Within r2SCAN meta-GGA, Ta substituting for Sr in SrLaCu2As2 (space group P-3m1) (1 in 4) is found to have a lattice parameter a of 4.145 Å, a c-axis length of 8.356 Å, an average bond length at the dopant site (12 nearest neighbors) of 3.086 Å and an atomic volume change ΔΩ/Ω_0 of -5.370 %.

Within r2SCAN meta-GGA, Sr2Ga2Ge (space group C2/m) is found to have a lattice parameter a of 12.09 Å, a lattice parameter b of 4.240 Å, a c-axis length of 11.48 Å, a mass per unit volume of 4.746 g/cm³, a mean distance to the closest neighbouring atom of 2.807 Å and a cell angle beta (conventional cell) of 112.9 °.